Computed values

| Compound | Case | Functional | Remark | E$_{B}$(Hf 4f7/2) − E$_{B}$(substrate Hf 4f7/2) [eV] |
|---|---|---|---|---|
| amino-functionalized (001) facet of monoclinic-phase HfO$_{2}$, carrying 3.8 NH$_{2}$ bridges and 3.8 OH bridges per nm² | surface Hf atom (bonded to 5 O and N, and to F of the adsorbate; 1.1 Å below the adsorbate-free surface's top heavy atom; one of 2 alike) beside reacted hexafluorobutadiene (split into C4F5 (on O) and F (on Hf)), surface concentration Γ = 0.95 nm⁻² | PBEsol ΔSCF on r2SCAN+rVV10 geometries | its lab check passed, but had no case like this; the surface is metastable, as it has a lower form; other products may be lower; less sure for a transition metal in a compound | -0.18 |